Simulation summary

CuCd2GaS4 [I-42m] by PET-MAD-S 1.6+D3(BJ) (machine-learned potential) → formation energy from the elements -0.8 eV per atom
gallium antimonate [Pnc2, No. 30] by DFT-PBEsol → min. optical phonon freq. at Γ (imag. as negative) 154.9 1/cm
Mg4La2PtLi [Amm2, No. 38] by AM05 → formation energy from the elements -0.3 eV per atom
FePt2Pd [Pmmm, No. 47] by EAM (force field) (remark: without LO-TO splitting) → highest optical phonon frequency at Γ 215 1/cm
Ca2PdAu3Cd2 [P3m1, No. 156] by WC → density of electronic states g(E) within roughly 0.2 eV on either side of the Fermi level 0.375 states/eV per atom
Ag4Pb [R-3m] by DFT (LDA) → density of electronic states g(E) within roughly 0.2 eV on either side of the Fermi level 0.269 states/eV per atom
MgHfPtZn [P-42m] by TM (remark: doubtful: it includes the strain energy of another functional's geometry) → formation energy from the elements -0.6 eV per atom
VCuCd2 [P4/mmm] by DFT (LDA) (remark: not the ground state; doubtful: it includes the strain energy of another functional's geometry) → formation energy from the elements 0.3 eV per atom
strontium arsenide [Immm, No. 71] by DFT-HSE06 → electron effective mass 0.19 m_0
Sn2PtSe6 [P-3m1, No. 164] by rev-vdW-DF2 → C44 12.04 GPa, Hill-averaged Poisson ratio 0.284
delta-TiH2 [Fm-3m] by PET-MAD-S 1.6 (machine-learned potential) → min. optical phonon freq. at Γ (imag. as negative) 1151 1/cm
Rb2CoF4 [I4/mmm, No. 139], FM ordering by rMS-RPBEl → density of electronic states g(E) within roughly 0.4 eV on either side of the Fermi level 0.406 states/eV per atom, spin polarisation in the vicinity of the Fermi level -99.69 %, highest spin moment of any atom 2.734 Bohr magnetons
Sc5AsO4 [Immm, No. 71] by DFT-r2SCAN → mass density 4.650 g/cc, mean nearest-neighbour (NN) spacing 2.255 angstrom, lattice parameter a 3.276 angstrom, b-axis lattice constant 4.803 angstrom, lattice parameter c 16.51 angstrom, average nearest-neighbor distance at the 6-coordinate O site 2.320 angstrom
Zr2VS4Se2 [P3m1, No. 156], at 2 GPa by rev-vdW-DF2 → average volume per atom 21 Å^3/atom
CrInTe4 [P2/m, No. 10], uniaxially strained by -4.5% along [010], zero transverse strain by M06-SX → highest spin moment of any atom 3.301 Bohr magnetons
NbTa5Mo6 [Immm, No. 71], at 6 GPa by DFT-HSE06 → theoretical band gap Eg 0.0 eV